Computed values

Sr4BiAsO in I4mm, #107 by r2SCAN+rVV10 shifted to the HSE06 gap -> refractive index at long wavelengths 2.71, electronic permittivity 7.35, refractive index at 589 nm 3.27, birefringence at long wavelengths 0.065, birefringence at 589 nm 0.250, onset of direct absorption at 1 per μm 1.73 eV